(101) surface of α-cristobalite SiO$_{2}$ with 4.9 Q³ silanols/nm², band of the Si-O stretch of OH bonded to Si (mixed with the motion of the slab's own bonds; 3 modes per cell) at the reacting site after the step Ga-O-H* + HfCl4 → Ga-O-HfCl3* + HCl (earlier: GaMe3 binds at O-H and loses Me as CH4, then H2O replaces the grafted group's Me with OH, releasing CH4 (twice)), lateral cell size 1.6 nm²
functional: GGA-PBEsol
remark: not checked against measurements; another conformer than in r2SCAN+rVV10; the product may have lower forms
out-of-plane IR intensity per cell: 72 km/mol